inward diffusion of H at the Al(111) surface, 2.0 H atoms/nm², from its most stable site up to 2.15 Å deep to that 2.15 to 4.3 Å deep by BEEF-vdW on rescaled rev-vdW-DF2 geometries -> overall ΔE‡ (no ZPE correction) 0.27 eV